Computed values

Formula & Symmetry & Theory & Distance to the next valence band [eV] \\
\hline
MgIn2Se4 & R-3m & r²SCAN+rVV10 & 0.00 \\
monoclinic AsCd$_3$I$_3$ & Pm & r²SCAN+rVV10 & 0.16 \\
monoclinic Cd$_2$O$_8$Ti$_3$ & C2/m & r²SCAN & 0.01 \\
orthorhombic Br$_6$Na$_2$Th & Pnnm & r²SCAN+rVV10 & 0.00 \\
orthorhombic Rb$_2$Se$_2$Te & Cmc2$_1$ & r²SCAN+rVV10 & 0.27 \\
trigonal AlCaF$_6$In & P312 & r²SCAN & 2.69 \\
C10H14Cl2F5N3Ti & C2/c & r²SCAN+rVV10 & 0.55 \\
orthorhombic AsH$_2$K & Pmmn & r²SCAN & 0.58 \\
orthorhombic K1 Rb2 S4 V1 & Pmmn, No. 59 & r²SCAN+rVV10 & 0.00 \\
triclinic C$_{18}$H$_{18}$Br$_2$O$_{10}$ & P$\bar{1}$ & r²SCAN+rVV10 & 0.00 \\
monoclinic BiCa$_2$O$_6$Rb$_3$ & C2/m & r²SCAN & 0.00 \\
tetragonal AlNaTe$_2$ & I4/mcm & r²SCAN+rVV10 & 0.27 \\
orthorhombic ordered Cs$_{0.25}$Na$_{0.5}$Li$_{0.25}$H & Cmcm & r²SCAN & 0.14 \\
orthorhombic praseodymium metaphosphate & C222$_1$ & r²SCAN & 0.00 \\
NaCuZrS3 & Cmcm & r²SCAN & 0.21 \\
scheelite-type calcium molybdenum oxide & - & r²SCAN & 0.00 \\